Simulation summary

| formula | space group | case | functional | remark | substitution energy [eV] |
|---|---|---|---|---|---|
| tetragonal Al1 Ga2 In1 Sb4 | P-42m | Hg substitutional on Ga, 1-in-8 replacement | BEEF-vdW | doubtful: it includes the strain energy of another functional's geometry | 1.0 |